Relaxed structures from a DFT study of Ga on Si's site near the interface of amorphous SiO2 on amorphous InGaZnO4

They can include metastable forms and reference structures, such as a clean host or a free molecule. Learned potentials proposed many of the starting structures, and made any amorphous part.

A periodic cell (Ga21In20O150Si34Zn20, charge -1), relaxed in HSE06:
245
Lattice="11 0 0 0 11 0 0 0 26.3236" pbc="T T T"
O 4.367 7.32 0.013
O 6.907 4.524 0.07
Si 9.276 10.105 0.113
O 4.669 10.274 0.124
O 7.585 9.974 0.163
O 6.641 1.881 0.405
Zn 0.55 5.765 0.41
O 9.691 0.57 0.49
Zn 8.788 2.184 0.538
O 4.635 3.81 0.559
Ga 6.216 0.135 0.711
O 2.156 2.36 0.712
O 1.577 7.49 0.678
O 9.633 6.027 0.934
O 2.043 10.311 0.889
In 5.458 5.805 0.98
O 6.787 7.406 1.091
O 9.992 9.074 1.165
Zn 3.01 3.813 1.883
In 8.742 7.551 1.889
Ga 0.937 8.778 1.908
O 1.086 4.704 2.134
In 1.879 0.97 2.217
O 9.07 3.222 2.152
O 6.035 10.783 2.492
O 4.343 5.418 2.708
Zn 4.582 9.394 2.715
Ga 10.712 3.612 2.823
O 2.726 8.476 2.92
O 10.941 7.511 3.095
O 6.013 2.833 3.21
O 0.726 10.261 3.185
O 0.461 2.025 3.352
O 3.148 2.545 3.432
Zn 7.875 2.478 3.417
O 3.49 10.95 3.367
O 8.181 8.547 3.642
Ga 5.55 4.498 3.814
Zn 0.843 5.92 3.783
Zn 3.683 6.99 3.773
Zn 7.416 10.295 3.833
O 7.022 5.599 3.92
In 5.034 1.201 4.014
O 8.55 0.847 4.238
Ga 2.236 9.854 4.199
O 5.156 8.231 4.283
O 10.371 4.544 4.461
In 10.631 0.628 4.665
Zn 6.859 7.402 4.81
In 9.952 8.177 4.796
O 2.394 6.147 4.941
Ga 2.55 2.208 5.148
O 6.188 10.905 5.276
O 1.731 0.569 5.422
In 8.432 4.947 5.354
O 4.759 4.59 5.476
O 7.293 3.193 5.628
O 10.507 9.861 5.748
O 8.579 6.957 5.83
O 2.619 9.025 5.755
O 4.241 1.874 5.901
Zn 5.086 9.325 5.987
O 0.174 7.048 6.138
In 7.908 1.259 6.343
O 10.094 1.889 6.301
O 1.866 3.557 6.255
Zn 10.875 3.676 6.28
Ga 3.134 4.982 6.281
Ga 1.881 7.529 6.529
Ga 5.655 3.55 6.758
O 6.233 7.972 6.995
O 9.455 4.797 7.281
In 1.998 10.499 7.274
O 2.976 6.375 7.457
Ga 10 6.639 7.522
O 8.157 10.553 7.503
Ga 4.499 0.989 7.636
O 6.121 1.856 7.613
Zn 10.026 9.852 7.623
O 4.26 10.167 7.57
O 6.579 4.928 7.717
O 3.989 3.896 7.907
Ga 7.523 8.876 7.916
O 2.748 1.265 8.206
O 1.593 8.639 8.217
Zn 10.36 1.684 8.319
O 9.209 8.143 8.273
Zn 5.711 6.646 8.407
O 0.31 0.006 8.456
O 8.482 2.243 8.45
Ga 2.395 3.028 8.464
Ga 7.973 4.041 8.598
O 0.568 3.265 8.755
O 0.355 6.184 8.804
Ga 6.814 1.494 9.398
In 2.296 6.976 9.41
O 4.356 7.651 9.511
O 6.846 9.129 9.627
O 5.036 0.723 9.689
Ga 10.79 4.688 9.662
In 4.752 9.634 9.709
Zn 4.835 4.095 9.82
O 6.628 3.312 9.938
O 8.955 4.897 9.929
Zn 0.927 9.646 9.991
O 3.126 3.03 10.261
O 6.307 6.151 10.444
O 3.503 5.57 10.575
O 7.673 0.735 10.836
O 2.863 10.131 10.755
In 8.35 9.708 10.912
O 10.313 10.348 10.861
In 3.169 1.129 10.999
O 1.402 8 11.108
Ga 7.944 5.843 11.22
O 0.547 4.974 11.327
Ga 4.79 6.745 11.322
O 9.784 2.508 11.444
Zn 2.383 4.293 11.532
O 8.994 7.272 11.678
In 7.755 2.663 11.807
Ga 10.603 0.899 11.851
O 1.301 1.585 11.996
O 4.758 8.491 12.075
In 0.145 6.907 12.35
O 5.744 2.509 12.364
Zn 10.583 3.838 12.619
O 7.619 4.636 12.576
In 2.71 8.921 12.736
O 7.588 9.494 12.827
O 3.632 1.144 13.069
O 4.587 5.713 13.075
O 9.948 0.048 13.417
O 2.213 6.864 13.394
Si 5.14 1.549 13.549
O 2.479 4.179 13.464
Zn 8.523 7.901 13.533
Ga 5.769 9.204 13.533
O 10.257 5.498 13.647
O 5.95 0.143 13.673
O 10.417 8.386 13.692
Zn 7.929 0.212 13.77
O 1.383 10.128 13.768
In 5.982 4.232 13.892
Si 3.143 5.63 13.903
In 1.936 2.067 14.001
O 8.257 2.108 14.014
O 10.889 2.691 14.149
Si 10.848 9.874 14.148
O 6.674 7.771 14.406
O 4.107 9.241 14.522
O 5.137 2.555 14.784
Si 9.5 2.552 14.98
Si 9.786 5.461 15.191
O 8.677 6.648 15.404
O 9.131 4.03 15.543
O 6.387 5.312 15.52
O 3.454 5.654 15.486
Si 7.031 6.739 15.621
O 10.353 10.013 15.7
O 2.136 2.013 15.97
O 0.065 5.726 16.118
Si 4.087 9.713 16.088
O 9.758 1.541 16.207
O 5.4 10.627 16.294
O 2.773 10.528 16.516
O 7.904 10.808 16.48
Si 9.516 0.009 16.654
Si 3.61 5.148 17.024
O 6.689 7.409 17.043
Si 2.494 1.012 17.148
O 4.393 3.761 17.086
O 4.263 8.473 17.088
Si 6.522 0.226 17.265
O 6.316 1.821 17.419
O 2.107 5.017 17.621
Si 0.583 5.55 17.628
Si 5.301 7.521 17.874
O 3.8 1.439 18.021
Si 4.966 2.559 17.972
O 4.491 6.137 17.958
O 1.283 0.923 18.208
O 9.951 10.741 18.172
O 0.525 7.03 18.285
O 10.593 4.545 18.423
O 6.487 10.574 18.741
Si 10.934 0.708 19.034
O 10.074 2.062 19.217
O 5.778 8.117 19.305
O 5.357 3.123 19.44
O 2.572 8.095 19.606
Si 10.362 3.57 19.694
Si 1.123 7.38 19.736
Si 5.852 9.64 19.893
O 4.306 9.983 20.239
O 3.129 4.068 20.405
O 0.28 0.044 20.451
O 1.281 6.004 20.53
O 0.158 8.414 20.522
O 0.686 3.481 20.582
O 9.131 4.099 20.62
Si 4.696 3.903 20.684
Si 3.331 8.839 20.834
O 5.284 5.397 20.88
Si 1.757 4.563 21.096
Si 0.617 9.745 21.336
O 6.658 9.829 21.266
O 4.123 7.727 21.696
O 2.19 9.6 21.692
O 4.936 3.044 22.036
Si 5.096 6.48 22.079
Si 8.824 3.951 22.2
O 6.595 7.065 22.277
O 7.517 3.048 22.436
O 1.825 4.662 22.661
O 10.842 9.872 22.726
Si 6.733 10.39 22.799
O 6.075 0.866 22.91
O 10.12 3.341 22.942
O 8.577 5.409 22.905
O 8.986 8.039 22.869
Si 6.107 2.47 22.981
Si 7.912 6.876 23.144
O 8.326 10.597 23.064
O 4.58 5.763 23.414
Si 9.45 9.501 23.409
Ga 3.04 4.921 23.944
O 6.091 9.401 23.881
O 5.861 2.962 24.505
Si 10.518 3.395 24.515
O 3.085 3.29 24.727
O 7.585 6.864 24.748
O 0.637 2.293 24.867
O 9.681 9.485 24.998
O 2.786 0.683 25.105
O 10.823 4.895 25.083
O 2.346 6.139 25.128
O 2.807 8.944 25.14
O 9.066 3.16 25.256
Si 2.181 2.187 25.397
In 8.701 5.258 25.628
In 6.235 8.383 25.614
Si 2.783 7.478 25.867
Si 3.074 10.335 25.945
Si 5.932 3.233 26.088

A periodic cell (Ga21In20O150Si34Zn20, net moment 1 μB), relaxed in HSE06:
245
Lattice="11 0 0 0 11 0 0 0 26.3236" pbc="T T T"
Si 2.676 7.525 0.052
O 7.63 9.686 0.101
Si 9.281 10.002 0.068
O 6.78 1.624 0.285
O 4.353 2.501 0.317
O 6.685 6.973 0.411
O 9.627 0.462 0.535
Zn 8.791 2.11 0.546
Ga 6.24 10.854 0.582
Zn 0.16 5.633 0.679
In 4.957 5.846 0.725
O 1.185 7.362 0.679
O 9.28 5.888 0.84
O 1.779 2.204 0.857
O 3.907 7.661 1.131
O 9.879 8.896 1.119
O 2.765 10.286 1.098
In 8.417 7.485 1.714
Ga 0.479 8.449 2.143
O 8.848 3.071 2.211
Zn 2.511 3.671 2.16
In 1.793 0.738 2.316
O 0.75 4.59 2.275
O 5.753 10.566 2.311
O 4.031 5.026 2.43
Zn 4.155 9.228 2.448
Ga 10.449 3.417 2.967
O 5.747 2.561 3.104
O 10.409 7.213 3.117
O 0.504 10.176 3.079
O 2.043 8.155 3.16
Zn 7.613 2.312 3.437
O 7.827 8.418 3.426
O 0.313 1.892 3.458
O 2.933 2.288 3.492
Ga 5.277 4.248 3.64
O 3.28 10.625 3.59
O 6.737 5.356 3.706
Zn 3.355 6.801 3.682
Zn 7.103 10.166 3.728
In 4.795 0.966 4.015
Zn 0.45 5.798 4.051
O 4.808 8.014 4.139
O 8.317 0.652 4.206
Ga 1.892 9.649 4.323
Zn 6.491 7.189 4.476
In 10.39 0.461 4.648
O 10.071 4.365 4.557
In 9.498 8.001 4.813
O 2.176 5.893 4.912
Ga 2.315 1.984 5.228
O 5.955 10.682 5.235
O 4.543 4.393 5.348
In 8.096 4.834 5.343
O 1.479 0.351 5.494
O 7.08 3.011 5.519
O 8.057 6.845 5.638
O 10.405 9.604 5.598
O 2.498 8.831 5.832
O 4.039 1.696 5.911
Zn 4.824 9.116 5.952
O 10.924 6.854 6.084
In 7.721 1.109 6.329
O 9.878 1.698 6.305
O 1.651 3.376 6.3
Zn 10.627 3.498 6.337
Ga 2.961 4.809 6.266
Ga 1.651 7.363 6.545
Ga 5.46 3.409 6.68
O 5.997 7.945 7.096
O 9.229 4.716 7.235
O 2.79 6.221 7.434
In 1.908 10.319 7.357
O 8.121 10.373 7.358
Zn 9.966 9.624 7.513
O 5.966 1.74 7.578
O 6.421 4.812 7.589
Ga 9.948 6.432 7.635
O 4.106 10.056 7.625
Ga 4.338 0.876 7.658
O 3.824 3.759 7.836
Ga 7.381 8.786 7.904
O 9.058 7.951 8.146
O 2.584 1.142 8.233
O 1.346 8.448 8.195
Zn 10.161 1.486 8.337
O 8.314 2.175 8.434
Ga 2.199 2.904 8.429
Zn 5.605 6.549 8.389
O 0.142 10.816 8.443
Ga 7.826 3.996 8.557
O 0.366 3.088 8.768
O 0.291 5.955 8.82
Ga 6.642 1.52 9.4
In 2.205 6.882 9.416
O 4.242 7.602 9.52
O 6.826 9.217 9.633
O 4.912 0.696 9.711
Zn 4.655 4.024 9.762
Ga 10.688 4.497 9.768
In 4.697 9.578 9.76
O 6.472 3.339 9.887
O 8.855 4.835 9.892
Zn 0.795 9.622 10.065
O 2.961 2.989 10.213
O 6.326 6.234 10.385
O 3.49 5.503 10.578
O 7.571 0.842 10.825
O 2.778 10.119 10.789
In 8.291 9.889 10.914
O 10.268 10.473 10.947
In 3.094 1.118 11.044
O 1.342 7.98 11.066
Ga 7.942 5.886 11.185
Ga 4.783 6.736 11.284
O 0.501 4.958 11.361
O 9.775 2.57 11.493
Zn 2.329 4.256 11.557
O 9.05 7.248 11.691
In 7.737 2.722 11.786
Ga 10.616 0.984 11.989
O 4.8 8.55 11.995
O 1.31 1.656 12.099
O 5.741 2.631 12.369
In 0.152 6.946 12.387
O 7.667 4.682 12.558
Zn 10.511 3.93 12.707
In 2.754 8.968 12.735
O 7.672 9.599 12.854
O 4.649 5.787 13.045
O 3.653 1.221 13.091
O 2.277 6.938 13.351
Ga 5.86 9.267 13.439
Si 5.172 1.625 13.537
O 2.549 4.257 13.483
Zn 8.58 7.969 13.493
O 9.993 0.122 13.552
O 6.024 0.245 13.588
O 10.455 8.459 13.75
O 10.397 5.582 13.775
O 1.442 10.157 13.782
In 6.033 4.29 13.904
Si 3.212 5.715 13.879
Zn 7.978 0.309 13.986
In 2.004 2.188 14.097
O 8.331 2.236 14.13
O 10.955 2.791 14.178
Si 10.92 9.932 14.228
O 6.723 7.772 14.287
O 4.259 9.325 14.473
O 5.183 2.602 14.796
Si 9.598 2.685 15.064
Si 9.889 5.607 15.309
O 8.736 6.757 15.412
O 6.474 5.373 15.513
O 3.531 5.796 15.459
Si 7.091 6.816 15.557
O 9.278 4.16 15.67
O 10.542 10.119 15.816
Si 4.294 9.896 16.001
O 2.167 2.23 16.087
O 5.626 10.796 16.198
O 9.981 1.704 16.281
O 0.097 5.985 16.293
O 3.034 10.814 16.313
O 8.103 0.049 16.373
Si 9.716 0.18 16.713
O 6.739 7.559 16.934
O 4.535 3.945 17.048
Si 3.713 5.308 17
Si 2.694 1.167 17.149
O 4.381 8.72 17.084
Si 6.71 0.44 17.181
O 6.456 2.017 17.465
O 2.224 5.139 17.62
Si 0.763 5.813 17.743
Si 5.396 7.706 17.819
O 4.556 6.34 17.927
Si 5.116 2.801 18.006
O 3.96 1.663 18.056
O 1.595 0.692 18.228
O 10.075 0.009 18.274
O 0.931 7.298 18.367
O 6.795 10.691 18.589
O 10.79 4.936 18.695
Si 0.245 0.841 19.06
O 10.79 2.371 19.091
O 5.97 8.262 19.229
O 5.472 3.53 19.429
O 2.992 8.391 19.669
Si 10.663 3.78 19.814
Si 1.532 7.702 19.801
Si 6.245 9.772 19.777
O 4.788 10.27 20.285
O 3.237 4.284 20.494
O 0.572 8.765 20.541
O 0.487 0.341 20.573
O 9.239 3.78 20.604
O 1.657 6.4 20.72
Si 4.809 4.158 20.775
Si 3.751 9.181 20.87
O 0.766 3.979 20.969
O 7.274 9.888 20.996
Si 2.008 4.948 21.299
O 5.298 5.589 21.367
Si 1.019 10.064 21.402
O 2.616 10.02 21.66
O 4.526 8.107 21.787
O 5.079 3.085 21.951
O 7.083 7.272 22.02
Si 9.02 4.097 22.163
O 6.697 1.08 22.31
Si 5.507 6.916 22.291
O 9.165 5.687 22.369
Si 7.328 10.599 22.455
O 7.574 3.585 22.677
O 9.459 8.271 22.691
Si 6.322 2.547 22.79
O 2.341 5.12 22.847
Si 8.446 7.04 22.833
O 8.896 10.845 22.816
O 0.372 10.045 22.872
O 10.16 3.454 23.119
Si 9.885 9.691 23.343
O 6.651 9.746 23.605
O 5.328 6.819 23.903
O 5.861 2.524 24.339
O 8.096 6.894 24.427
Ga 2.288 4.836 24.573
Si 10.584 3.444 24.663
O 0.526 2.151 24.899
O 9.846 9.583 24.945
O 2.952 3.186 25.03
In 6.404 8.283 24.958
O 2.63 0.53 25.16
O 0.485 4.748 25.175
O 2.755 8.769 25.33
O 9.192 3.504 25.522
Si 2.009 1.976 25.581
In 8 5.3 25.722
O 3.09 6.03 25.764
O 4.916 10.129 25.838
Si 5.799 2.735 25.907
Si 3.272 10.23 25.895
O 6.235 4.283 26.254

A periodic cell (Ga21In20O150Si34Zn20, charge +1), relaxed in HSE06:
245
Lattice="11 0 0 0 11 0 0 0 26.3236" pbc="T T T"
Si 2.652 7.469 0.098
O 7.574 9.676 0.073
Si 9.219 10.006 0.059
O 6.495 1.655 0.236
O 6.702 6.96 0.408
O 9.48 0.495 0.485
Zn 8.683 2.151 0.54
Ga 6.18 10.836 0.555
O 1.59 1.981 0.726
Zn 0.148 5.595 0.692
O 1.163 7.328 0.726
In 4.991 5.855 0.774
O 9.276 5.883 0.821
O 9.838 8.928 1.134
O 2.786 10.275 1.086
O 3.877 7.632 1.171
In 8.418 7.465 1.746
O 8.774 3.082 2.204
Ga 0.452 8.462 2.165
In 1.794 0.795 2.34
O 0.672 4.575 2.269
O 5.733 10.568 2.297
O 4.155 5.091 2.503
Zn 4.142 9.257 2.456
Zn 2.446 4.101 2.909
Ga 10.389 3.41 2.956
O 5.737 2.568 3.116
O 10.356 7.235 3.124
O 0.502 10.193 3.074
O 1.991 8.137 3.234
O 0.264 1.896 3.447
O 7.801 8.422 3.448
Zn 7.602 2.296 3.479
O 2.889 2.334 3.555
O 3.254 10.664 3.587
Ga 5.374 4.271 3.686
O 6.809 5.397 3.75
Zn 3.362 6.837 3.725
Zn 7.077 10.175 3.729
In 4.787 0.987 4.048
Zn 0.359 5.835 4.117
O 8.311 0.639 4.232
O 4.8 8.032 4.182
Ga 1.869 9.677 4.34
O 2.234 5.452 4.528
O 10.043 4.35 4.567
Zn 6.495 7.212 4.554
In 10.383 0.471 4.658
In 9.471 8.059 4.822
O 5.934 10.685 5.235
Ga 2.329 1.976 5.303
O 4.598 4.41 5.376
In 8.102 4.846 5.397
O 1.47 0.366 5.516
O 7.088 3.015 5.518
O 10.458 9.606 5.613
O 8.104 6.865 5.695
O 2.484 8.871 5.856
O 4.053 1.7 5.951
O 10.985 6.84 6.037
Zn 4.824 9.136 5.984
Ga 2.957 4.812 6.202
O 9.891 1.697 6.325
Zn 10.64 3.491 6.335
In 7.742 1.139 6.362
O 1.66 3.375 6.354
Ga 5.473 3.434 6.725
Ga 1.573 7.521 6.68
O 6.022 7.944 7.087
O 9.271 4.714 7.247
O 2.742 6.265 7.28
O 8.126 10.369 7.325
In 1.928 10.387 7.392
Zn 9.971 9.685 7.528
O 5.989 1.768 7.603
O 6.482 4.829 7.583
Ga 9.956 6.436 7.609
O 4.112 10.067 7.649
Ga 4.376 0.883 7.708
O 3.84 3.83 7.849
Ga 7.408 8.784 7.902
O 9.107 7.973 8.123
O 2.618 1.185 8.259
O 1.371 8.506 8.271
Zn 10.191 1.526 8.378
Ga 2.228 2.95 8.443
Zn 5.656 6.554 8.401
O 8.337 2.182 8.451
O 0.162 10.852 8.456
Ga 7.849 4 8.592
O 0.395 3.114 8.8
O 0.329 5.984 8.789
Ga 6.668 1.533 9.438
In 2.234 6.873 9.43
O 4.256 7.593 9.488
O 6.855 9.214 9.63
O 4.942 0.694 9.72
Zn 4.683 4.034 9.796
Ga 10.711 4.537 9.764
In 4.72 9.569 9.786
O 6.497 3.355 9.899
O 8.884 4.879 9.886
Zn 0.815 9.636 10.105
O 3 3.003 10.226
O 6.337 6.235 10.386
O 3.493 5.514 10.579
O 7.599 0.841 10.848
O 2.797 10.127 10.789
In 8.31 9.88 10.94
O 10.282 10.488 10.947
In 3.103 1.127 11.048
O 1.366 7.981 11.069
Ga 7.954 5.891 11.199
Ga 4.797 6.735 11.29
O 0.524 4.984 11.356
O 9.791 2.589 11.494
Zn 2.339 4.252 11.569
O 9.058 7.261 11.694
In 7.764 2.706 11.851
Ga 10.627 1.001 11.992
O 4.817 8.555 11.975
O 1.322 1.68 12.092
O 5.746 2.626 12.361
In 0.169 6.959 12.393
O 7.669 4.687 12.565
Zn 10.546 3.94 12.709
In 2.769 8.976 12.745
O 7.687 9.593 12.874
O 4.655 5.787 13.034
O 3.659 1.214 13.092
O 2.288 6.948 13.345
Ga 5.872 9.262 13.442
O 9.995 0.131 13.545
Si 5.179 1.618 13.53
O 2.557 4.262 13.491
Zn 8.593 7.96 13.51
O 6.034 0.24 13.58
O 10.471 8.469 13.74
O 10.425 5.588 13.781
O 1.449 10.18 13.761
In 6.03 4.291 13.907
Si 3.219 5.724 13.874
Zn 7.984 0.3 14.017
In 2.014 2.182 14.104
O 8.338 2.24 14.131
O 10.963 2.785 14.176
Si 10.93 9.943 14.215
O 6.713 7.754 14.274
O 4.261 9.313 14.462
O 5.193 2.594 14.789
Si 9.608 2.689 15.068
Si 9.904 5.619 15.312
O 3.55 5.826 15.447
O 8.738 6.762 15.389
O 6.487 5.361 15.518
Si 7.091 6.81 15.55
O 9.303 4.166 15.674
O 10.556 10.12 15.802
Si 4.294 9.879 15.995
O 2.151 2.212 16.094
O 5.634 10.769 16.181
O 9.974 1.699 16.282
O 0.092 6.029 16.31
O 3.041 10.805 16.303
O 8.108 0.03 16.357
Si 9.722 0.169 16.704
O 6.742 7.559 16.924
O 4.526 3.934 16.987
Si 3.722 5.308 16.978
Si 2.699 1.152 17.15
O 4.375 8.703 17.081
Si 6.711 0.426 17.163
O 6.464 2.007 17.422
O 2.231 5.133 17.587
Si 0.77 5.793 17.745
Si 5.399 7.694 17.811
Si 5.126 2.803 17.948
O 4.57 6.321 17.922
O 3.973 1.663 18.038
O 1.617 0.663 18.241
O 10.087 10.967 18.258
O 0.931 7.226 18.474
O 6.782 10.689 18.578
O 10.806 4.873 18.659
Si 0.254 0.792 19.055
O 10.779 2.316 19.085
O 5.97 8.249 19.223
O 5.497 3.578 19.345
O 2.985 8.33 19.726
Si 10.672 3.733 19.782
Si 6.242 9.761 19.764
Si 1.53 7.638 19.902
O 4.784 10.246 20.284
O 3.246 4.313 20.411
O 0.481 0.295 20.57
O 9.242 3.778 20.558
O 0.573 8.717 20.619
Si 4.82 4.181 20.689
O 0.782 3.921 20.937
O 1.657 6.376 20.895
Si 3.75 9.167 20.89
O 7.283 9.877 20.977
Si 2.026 4.867 21.302
O 5.299 5.588 21.346
Si 1.022 10.045 21.429
O 2.62 10.017 21.678
O 5.077 3.06 21.821
O 4.522 8.106 21.826
O 7.072 7.289 22.013
Si 9.002 4.13 22.098
O 6.712 1.08 22.263
O 9.156 5.717 22.296
Si 5.507 6.906 22.284
Si 7.335 10.596 22.43
O 7.557 3.609 22.605
Si 6.319 2.556 22.673
O 9.457 8.287 22.691
Si 8.444 7.055 22.806
O 8.898 10.855 22.809
O 2.427 4.82 22.861
O 0.376 10.061 22.904
O 10.134 3.508 23.077
Si 9.881 9.703 23.349
O 6.651 9.759 23.589
O 5.334 6.783 23.9
O 5.8 2.576 24.209
O 8.101 6.883 24.401
O 0.616 2.162 24.643
Si 10.592 3.434 24.598
Ga 2.296 4.842 24.593
In 6.398 8.28 24.929
O 9.826 9.588 24.954
O 2.639 0.4 25.063
O 3.07 3.019 25.13
O 0.533 4.688 25.179
O 2.72 8.676 25.34
Si 1.899 1.753 25.528
O 9.226 3.481 25.498
In 8 5.306 25.702
Si 5.684 2.806 25.755
O 3.084 5.971 25.803
O 4.899 10.036 25.806
Si 3.262 10.128 25.883
O 4.039 2.931 26.194
O 6.219 4.28 26.216

A periodic cell (Ga20In20O150Si35Zn20), relaxed in r2SCAN:
245
Lattice="11 0 0 0 11 0 0 0 26.3236" pbc="T T T"
O 4.014 7.113 0.012
O 4.638 10.172 0.094
Si 9.428 10.167 0.13
O 6.65 1.712 0.308
O 7.779 9.85 0.34
O 9.764 0.676 0.425
Zn 8.71 2.192 0.622
O 4.493 3.534 0.583
O 1.365 7.458 0.554
Ga 6.262 10.916 0.646
O 6.481 7.268 0.705
O 1.891 2.356 0.784
In 5.195 5.62 0.867
O 9.36 6.214 0.856
O 1.999 10.304 0.871
O 10.098 9.124 1.21
Zn 0.172 6.122 1.375
In 8.306 7.895 1.471
Ga 0.962 8.8 1.878
Zn 2.85 3.763 1.99
O 8.964 3.231 2.223
In 1.834 0.918 2.289
O 0.974 4.639 2.338
O 6.013 10.66 2.447
Zn 4.554 9.313 2.634
O 4.201 5.282 2.674
O 2.728 8.412 2.839
Ga 10.61 3.499 2.956
O 0.11 7.345 3.055
O 5.944 2.727 3.154
O 0.73 10.184 3.221
O 0.376 1.924 3.416
O 8.11 8.501 3.446
O 3.472 10.87 3.351
Zn 7.807 2.438 3.526
O 3.06 2.465 3.475
Zn 3.632 6.915 3.733
Ga 5.467 4.391 3.766
Zn 7.379 10.236 3.832
O 6.929 5.49 3.868
In 5.01 1.099 4.022
O 8.52 0.767 4.247
Zn 0.747 5.778 4.176
O 5.12 8.145 4.228
Ga 2.252 9.759 4.209
O 10.286 4.425 4.583
In 9.89 8.062 4.599
In 10.597 0.506 4.726
Zn 6.817 7.331 4.654
O 2.452 6.07 4.997
Ga 2.518 2.128 5.218
O 6.158 10.793 5.285
In 8.306 4.908 5.399
O 1.716 0.467 5.458
O 4.732 4.463 5.452
O 7.27 3.071 5.577
O 8.492 6.95 5.68
O 2.691 8.922 5.742
O 10.462 9.679 5.684
O 4.223 1.78 5.926
O 0.169 6.915 6.04
Zn 5.051 9.212 6
O 1.834 3.493 6.32
Ga 3.169 4.902 6.347
In 7.893 1.154 6.376
O 10.07 1.759 6.367
Zn 10.808 3.556 6.407
Ga 1.889 7.441 6.521
Ga 5.644 3.452 6.745
O 6.198 7.914 7.029
O 9.405 4.762 7.28
In 2.037 10.404 7.307
O 3.027 6.33 7.486
Ga 10.058 6.553 7.515
O 8.205 10.457 7.521
O 6.125 1.781 7.622
O 6.59 4.875 7.633
Zn 10.066 9.695 7.576
O 4.256 10.098 7.612
Ga 4.492 0.924 7.688
O 3.993 3.825 7.905
Ga 7.522 8.793 7.926
O 1.522 8.528 8.146
O 2.73 1.206 8.249
O 9.211 8.018 8.238
Zn 10.311 1.546 8.397
Zn 5.671 6.587 8.397
O 8.473 2.212 8.489
Ga 2.352 2.977 8.453
O 0.298 10.889 8.452
Ga 7.956 4.026 8.614
O 0.507 3.173 8.761
O 0.401 6.056 8.758
Ga 6.81 1.487 9.432
In 2.291 6.936 9.421
O 4.343 7.631 9.528
O 5.033 0.711 9.721
Ga 10.78 4.613 9.698
O 6.886 9.106 9.653
Zn 4.806 4.079 9.842
In 4.793 9.602 9.789
O 6.603 3.32 9.93
O 8.95 4.9 9.932
Zn 0.91 9.66 10.02
O 3.09 3.034 10.245
O 6.322 6.15 10.416
O 3.522 5.541 10.597
O 2.843 10.126 10.763
O 7.667 0.751 10.883
In 8.378 9.723 10.941
O 10.332 10.409 10.898
In 3.155 1.133 10.999
O 1.389 8.014 11.07
Ga 7.96 5.884 11.215
O 0.554 4.994 11.337
Ga 4.811 6.748 11.32
O 9.797 2.566 11.446
Zn 2.377 4.277 11.552
O 9.01 7.323 11.674
In 7.762 2.699 11.828
Ga 10.616 0.958 11.892
O 1.313 1.651 12.011
O 4.81 8.546 12.031
O 5.737 2.578 12.371
In 0.165 6.948 12.36
Zn 10.575 3.897 12.646
O 7.658 4.685 12.591
In 2.745 8.976 12.737
O 7.646 9.543 12.88
O 3.644 1.157 13.074
O 4.624 5.776 13.081
O 2.243 6.925 13.381
O 9.971 0.114 13.465
O 2.508 4.232 13.479
Zn 8.555 7.928 13.549
Ga 5.818 9.249 13.51
Si 5.148 1.589 13.551
O 5.989 0.198 13.65
O 10.306 5.555 13.688
O 10.447 8.441 13.708
Zn 7.959 0.266 13.839
O 1.416 10.194 13.767
In 6.003 4.266 13.912
Si 3.174 5.688 13.902
In 1.964 2.115 14.025
O 8.275 2.175 14.062
O 10.915 2.752 14.157
Si 10.884 9.929 14.17
O 6.664 7.756 14.344
O 4.163 9.304 14.504
O 5.138 2.578 14.804
Si 9.536 2.622 15.012
Si 9.815 5.537 15.229
O 8.688 6.717 15.402
O 3.485 5.73 15.489
O 9.176 4.1 15.59
O 6.42 5.332 15.554
Si 7.033 6.779 15.599
O 10.439 10.074 15.74
O 2.193 2.182 16.003
Si 4.151 9.816 16.061
O 9.847 1.625 16.241
O 0.066 5.837 16.189
O 5.483 10.706 16.286
O 2.857 10.684 16.439
O 7.985 10.906 16.449
Si 9.599 0.088 16.676
Si 3.649 5.221 17.028
O 6.681 7.502 16.994
Si 2.586 1.138 17.138
O 4.471 3.856 17.093
O 4.264 8.586 17.087
Si 6.605 0.323 17.251
O 6.396 1.918 17.451
O 2.143 5.062 17.629
Si 0.642 5.653 17.675
Si 5.309 7.62 17.852
O 3.883 1.546 18.042
Si 5.049 2.673 18.004
O 4.498 6.236 17.973
O 1.385 0.967 18.199
O 10.014 10.844 18.21
O 0.67 7.133 18.337
O 10.659 4.701 18.554
O 6.624 10.649 18.72
Si 0.045 0.792 19.042
O 10.249 2.179 19.232
O 5.827 8.202 19.274
O 5.42 3.293 19.472
O 2.727 8.22 19.64
Si 10.384 3.675 19.772
Si 1.269 7.53 19.772
Si 5.977 9.718 19.865
O 4.451 10.144 20.235
O 3.111 4.13 20.268
O 0.412 0.185 20.483
O 0.297 8.569 20.538
O 9.029 4.028 20.611
Si 4.651 3.956 20.734
O 1.416 6.194 20.66
O 0.608 3.728 20.827
Si 3.494 8.993 20.851
Si 1.851 4.709 21.076
O 5.166 5.408 21.224
O 6.818 9.829 21.23
Si 0.764 9.89 21.368
O 4.356 7.921 21.698
O 2.342 9.739 21.718
O 4.739 2.931 21.991
O 6.923 7.09 22.036
Si 8.703 3.907 22.186
Si 5.323 6.704 22.194
O 7.243 3.332 22.514
O 2.254 4.739 22.628
O 6.199 0.889 22.773
O 9.273 8.058 22.846
O 10.988 10.015 22.761
Si 6.839 10.401 22.76
Si 5.941 2.456 22.95
O 9.793 2.951 22.93
O 8.828 5.392 22.879
Si 8.174 6.895 23.018
O 8.424 10.582 23.095
Si 9.611 9.547 23.427
O 5.047 6.471 23.757
O 6.133 9.494 23.872
Si 1.862 4.803 24.167
Si 10.465 3.158 24.381
O 0.259 4.589 24.41
O 5.559 2.77 24.496
O 7.737 6.913 24.597
O 2.156 6.281 24.713
O 0.513 1.999 24.787
O 2.591 3.542 24.898
O 9.845 9.543 25.019
In 5.772 7.904 25.083
O 2.714 8.957 25.106
O 2.843 0.774 25.197
Si 1.987 2.142 25.498
O 9.262 3.384 25.46
In 8.451 5.285 25.639
Si 2.541 7.45 25.747
Si 3.06 10.327 25.947
Si 5.789 3.022 26.071
O 6.723 4.371 26.293
